Formula; Symmetry; System; Theory; Remark; Result
clean Ru(0001) surface; -; "reaction [C2H3O2]* + Ru(chd)(CO)3 → [C2H3O2]Ru(chd)(CO)2* + CO (Ru(chd)(CO)3 = tricarbonyl(1,3-cyclohexadiene)ruthenium) at a full inhibitor layer of acetic acid (bound by AcOH → C2H3O2* + ½ H2; 7.6 per nm²), less one molecule per cell,, A = 1.57 nm², P = 10 Pa"; transition-state theory on optB88-vdW//r2SCAN+rVV10; "not checked against measurements; from a constrained structure, not a true saddle; with estimated vibrations"; log10 of the surface reaction rate constant relative to the adsorbed state, k in s⁻¹, T = 250 °C -11.2
CaMgPd; Pnma; r2SCAN structure, axes b < a < c; HSE06 + Boltzmann transport with a constant mean free path; the same calculation in r2SCAN missed its lab check; "ordinary low-field Hall coefficient RH for B ∥ a at 295 K (negative for electrons) -1.52 ×10⁻¹⁰ m³/C; weak-field ordinary Hall coefficient at 295 K with the magnetic field along the b axis -0.514 ×10⁻¹⁰ m³/C; 295 K low-field ordinary Hall coefficient (B along c, electrons negative, holes positive) -0.670 ×10⁻¹⁰ m³/C; ordinary ⟨RH⟩ (295 K, B → 0, orientation average) -0.900 ×10⁻¹⁰ m³/C"
Hf-alloyed SrTiO3 perovskite with 1 Hf on the Ti sublattice per 4 formula units; -; +2% biaxially strained (110) layer, P1 symmetry, pseudocubic setting with a ≤ b, single domain, fixed cell at 0 K; DFT (LDA); "the same calculation in r2SCAN+rVV10 missed its lab check; for one orientation of the dopants; the cell is polar, so this may be a frozen ferroelectric's response; omits the quantum motion that keeps real SrTiO3 non-polar"; "directionally averaged static relative permittivity εr 95.8; static dielectric constant perpendicular to the film 116; static dielectric tensor component εaa 142; static permittivity in the b direction 94.0; zero-frequency relative permittivity for E ∥ c 51.2"
polar orthorhombic (Pca21) Hf0.5Zr0.5O2 with Ti on 12.5% of the cation sites; -; stress-free, one quasi-random Hf14Zr14Ti4O64 cell, uniform polarization reversal through the tetragonal structure; r2SCAN+rVV10; the tetragonal structure is distorted; "average anion displacement relative to the cations 0.560 angstrom; effective charge of an anion over its travel -1.97 e"
Zr adatom on suspended graphene containing a divacancy (DV); -; -; rev-vdW-DF2 on r2SCAN+rVV10 geometries; "not checked against measurements; leaving the opening costs more"; through-plane migration barrier across the sheet from the landing site 2.35 eV
bare TiN(100); -; inhibitor layer of benzotriazole (bound by benzotriazole → C6H4N3* + ½ H2), 1.78 nm² cell; rev-vdW-DF2//r2SCAN+rVV10; "r2SCAN+rVV10 missed its lab check on layers' densities and losses; its electronic state is in doubt"; saturation coverage, until sites run out or further molecules gain over 1.3 eV less than the first 4.5 molecules per nm²
reduced-density amorphous InGaZnO4 (ρ = 5.24 g cm⁻³); -; O atom (bonded to 2 Ga at 1.77 to 1.80 Å), defect-free, melt-quenched sample 5; LAK on r2SCAN geometries; "such values missed their lab check; a learned potential made the glass"; C_Q(¹⁷O) 4.74 MHz
Cu; Fm-3m; coherent twin boundary on (111), under 2% tensile biaxial strain in the plane; LDA on r2SCAN geometries; not checked against measurements; fault energy per unit area 28.7 mJ/m²
complex of TaClF4 with SiH2ClF formed when TaF5 and SiH2Cl2 exchange ligands in the gas phase; -; singlet state; ωB97X-D3(BJ); -; "r(Si–F) for the bond made in the reaction 1.66 angstrom; bond order (Mayer) of the Si–F bond formed on going from reactants to products 0.85"
amorphous In-Ga-Zn oxide (In:Ga:Zn = 3:2:1); -; "O atom (bonded to 2 In and 1 Ga; 3.35 Å from the defect) at an O vacancy (charge 0; the missing O was bonded to 2 In and 1 Ga; nearest metals In at 1.8 Å, In at 2.3 Å, Ga at 2.6 Å, Ga at 3.0 Å and Ga at 3.3 Å)"; DFT (r2SCAN); "not checked against measurements; a learned potential made the glass; it may ionize in a larger cell; with the core hole its sign may differ"; "initial-state O 1s core-level binding energy shift relative to the O average in the defect-free film 0.19 eV; initial-state O 1s core-level binding energy shift relative to the same atom in the defect-free structure -0.01 eV"
gas-phase reaction NiBr2 + SiH4 → NiHBr + SiH3Br; -; -; r2SCAN-D4//PBE0-D3(BJ); "not checked against measurements; the program warned about an electronic state"; ΔH_298K for the reaction 87.5 kJ mol⁻¹
2H-WS2; P63/mmc; N on S's site next to a vacancy of S, 2H polytype, at the measured lattice, charge +1, atom: W with 1 N at 1.94 Å and 4 S at 2.37 to 2.38 Å, 1.9 Å from the defect; r2SCAN ΔSCF; "such values missed their lab check, which had only other elements; less sure, as charge may have moved towards the hole"; "change in tungsten 4f binding energy from its perfect-crystal value 0.61 eV; ΔEB(W 4f) due to final-state effects (vs. the pristine host) -0.12 eV"
otherwise bare Si(001)-(2×1) with one Ge atom immediately beneath the site; -; "reaction SiH2* → SiH* + H* (decomposition of an adsorbed fragment; the group's H moves to a surface Si atom that is bonded to its site) bridging neighbouring atoms of two dimers in one row (Si and Si), 2.36 nm² supercell"; r2SCAN+rVV10; -; zero-point energy correction to the activation energy -0.09 eV
adsorbate-free Si(001)-(2x1); -; band of the symmetric stretch of H bonded to two Si (one mode per cell) at the reacting site after the step Si2H6(g) → Si2H5* + H* (at the two atoms of one dimer (bare Si and bare Si)), 2.4 nm² surface cell; DFT (PBEsol); "not checked against measurements; the product may have lower forms"; out-of-plane IR intensity per cell 13 km/mol
hafnium orthosilicate; I4_1/amd; Mo_Si defect; hybrid DFT (HSE06); -; "zero-phonon line (ZPL) for hole capture at q = 0 3.69 eV; reorganisation energy λ for hole capture by a centre of charge 0 1.04 eV; mean phonon energy Eph for capture of a hole by the 0 charge state 89 meV; lower bound on the HR factor for hole capture at charge 0 11.7; classical barrier height Eb for nonradiative h⁺ capture at q = 0 1.68 eV; vertical emission energy for radiative hole capture by the 0 state 2.64 eV"
the gas-phase dissociation SnH3(OSiMe3) → SnH3 + OSiMe3; -; -; r2SCAN-D4//ωB97X-D3(BJ); not checked against measurements; BDE(0 K) 3.82 eV
amorphous HfO2 with 6.7 OH per nm²; -; "reaction [C4H9S]* + Hf(OtBu)4 → OtBu* + [C4H9S]Hf(OtBu)3 (Hf(OtBu)4 = tetrakis(tert-butoxo)hafnium) at a full inhibitor layer of butanethiol (bound by BuSH + OH* → C4H9S* + H2O; 3.3 per nm²), 1.19 nm² cell, gas at 10 Pa"; transition-state theory on optB88-vdW//r2SCAN+rVV10; "not checked against measurements; crowded by its periodic images; from a constrained structure, not a true saddle; one patch of a glass that a learned potential made; the separated products may be too high; with estimated vibrations"; "log10 of the site-normalised net rate (s⁻¹) at 150 °C, parallel reactions not considered -14.1; log10 of the site-normalised net rate (s⁻¹) at 250 °C, parallel reactions not considered -12.5; log10 of the site-normalised net rate (s⁻¹) at 350 °C, parallel reactions not considered -11.7"
amorphous-phase Ga2O3; -; "O atom (bonded to 3 Ga; 3.50 Å from the defect) at interstitial H (charge -1; as a hydroxyl; nearest metals Ga at 2.5 Å, Ga at 2.6 Å, Ga at 2.6 Å, Ga at 2.7 Å and Ga at 3.0 Å)"; HSE06 on r2SCAN geometries; "such values missed their lab check; a learned potential made the glass; metals trap two of the electrons, and in HSE06 such forms are almost never as stable as charge +1"; C_Q(¹⁷O) 5.34 MHz
clean α-Al2O3(0001) surface; -; ordered monolayer of the phosphonic acid C2H7O3P (R-PO(OH)2 → RPO3H* + H*, R = ethyl, H* on a surface anion), 1-molecule cell, 5.11 molecules/nm²; optB88-vdW on rev-vdW-DF2 geometries; "this kind of calculation missed its lab check; such changes were mostly too negative; protons moved, so the layer isn't quite the equation's product; includes a rearrangement of the surface"; surface-dipole contribution to the work function change on coating (vacuum-level step, no band bending) -0.18 eV
α-cristobalite SiO2 (101) with a trimethylsiloxy grafting density of 2.4 nm⁻² and a surface OH density of 2.4 nm⁻²; -; "C atom (bonded to 3 H and Al; one of 3 alike) of intact adsorbed AlMe3, surface coverage 0.61 nm⁻²"; HSE06 ΔSCF on r2SCAN+rVV10 geometries; "not checked against measurements; one of several forms of this termination"; C 1s core-level shift with respect to C bound to 3 H and Al in gaseous TMA -1.78 eV
surface reaction Ta(CH3O)3* → Ta(CH3O)2* + CH3O* on the N termination of ε-phase TaN(10-11); -; -; harmonic transition-state theory on r2SCAN+rVV10//rev-vdW-DF2; the same calculation in rev-vdW-DF2 missed its lab check on barriers; "lg(k_fwd/s⁻¹) at 200 °C 7.3; lg(k_fwd/s⁻¹) at 300 °C 8.3; lg(k_fwd/s⁻¹) at 400 °C 9.0; log10 of the backward rate constant in site⁻¹ s⁻¹ at 300 °C and unit coverages 3.7"
Si–O scission in Si(OH)F2-OH(aq) by F⁻(aq); -; plus 3 explicit H2O, etchant conc. 1 M, proceeding associatively; DLPNO-CCSD(T)/CBS//B3LYP-D4 plus ωB97M-V/SMD solvation; this method missed its lab check; "Gibbs free energy change for forming the third intermediate (adduct) from the isolated reactants at 25 °C 28.1 kJ mol⁻¹; Gibbs free energy of the fourth transition state (Si-O bond cleavage) relative to the separated reactants at 25 °C 29.0 kJ mol⁻¹"
Ru2Al3; I4/mmm; averaged over orientations, single crystal with fully diffuse surfaces; RPBE + a Boltzmann size-effect model; "not checked against measurements; its bulk resistivity comes from a calculation that missed its lab check"; "295 K resistivity of a square nanowire, 5 nm × 5 nm cross-section 56.2 μΩ-cm; 295 K resistivity of a square nanowire, 10 nm × 10 nm cross-section 35.0 μΩ-cm; 295 K resistivity of a square nanowire, 20 nm × 20 nm cross-section 24.1 μΩ-cm; 295 K resistivity of a square nanowire, 50 nm × 50 nm cross-section 17.4 μΩ-cm"
surface reaction CoH(PF3)2_ads → CoH(PF3)_ads + PF3_ads at the Al/Co-terminated (110) surface of CoAl; -; -; optB88-vdW//rev-vdW-DF2; "this method puts whole depositions too far uphill; a ligand is bound by another atom than usual; the program warned about an electronic state"; reaction energy for separately adsorbed reactants and products -0.48 eV
hydrogen-containing 52.2° asymmetric Σ75 boundary with GB planes (3 -4 0) and (2 -11 10) in bcc molybdenum; -; energetically lowest configuration sampled, 5.37 solute atoms per square nanometre; DFT (PBEsol); "not checked against measurements; a lower structure may exist"; segregation energy from its most stable site in bulk Mo, mean per solute atom (negative if bound) -0.87 eV
adsorbed Ti(CH3)F3 + adsorbed H → adsorbed TiF3 + adsorbed CH4 on Al-terminated Al3Ti(110); -; -; RPBE//rev-vdW-DF2; this method puts whole depositions too far uphill; reaction energy for separately adsorbed reactants and products -0.30 eV
reaction TiI4(g) + 4 SiHCl3(g) + 2 H2(g) → TiSi2(s) + 2 SiCl4(g) + 4 HCl(g) + 4 HI(g); -; -; RPBE//rev-vdW-DF2; this method missed its lab check, putting depositions too far uphill; "ΔE_elec of reaction 5.87 eV; reaction free energy ΔG(T = 200 °C, pi = 1 bar for each gas) 3.98 eV; reaction free energy ΔG(T = 300 °C, pi = 1 bar for each gas) 3.62 eV; reaction free energy ΔG(T = 400 °C, pi = 1 bar for each gas) 3.27 eV"
Li-B co-doped wurtzite ZnO with 8.33% Li and 8.33% B on the cation sites; -; single-domain, fully relaxed Zn40Li4B4O48 supercell, one special quasi-random structure; DFT (r2SCAN); not checked against measurements; "e33 1.36 C/m2; e31 -0.39 C/m2; e15 -0.41 C/m2; e31,f -1.01 C/m2"
VN; P-6m2; Al on V's site; DFT (r2SCAN); "not checked against measurements; a structure wasn't relaxed in its final electronic state"; solution energy of Al relative to bulk Al and bulk V 2.52 eV
β-Ga2O3 (C2/m) with Sn on 4.17% of the Ga sites (1.6×10²¹ cm⁻³); -; periodic array of neutral dopants, site beside 6 O, at the undoped r2SCAN lattice, site symmetry m, no spin-orbit coupling; HSE06 on r2SCAN geometries; this method missed its lab check; theoretical Eg(doped) − Eg(undoped), taken between host-like band edges -0.248 eV
a-In–Ga–Zn–O with cation ratio In:Ga:Zn = 2:1:1; -; "O atom (bonded to 2 In and 2 Zn; 2.68 Å from the defect) at an O vacancy (charge 0; the missing O was bonded to 2 In, 1 Ga and 1 Zn; nearest metals Zn at 1.4 Å, In at 2.3 Å, In at 2.4 Å, Ga at 2.4 Å and Zn at 3.5 Å)"; LAK on r2SCAN geometries; "such values missed their lab check; a learned potential made the glass; it may ionize in a larger cell"; C_Q(¹⁷O) 1.86 MHz
an isolated pair of neutral S and Mo atoms; -; lowest electronic state found, relative to the separate atoms; scalar-relativistic PBE0; not checked against measurements; "interaction energy at a separation of 0.2 Å 12030.0 eV; interaction energy at a separation of 0.25 Å 7362.8 eV; interaction energy at a separation of 0.3 Å 4832.4 eV; interaction energy at a separation of 0.35 Å 3364.8 eV; interaction energy at a separation of 0.4 Å 2396.6 eV; interaction energy at a separation of 0.45 Å 1706.6 eV"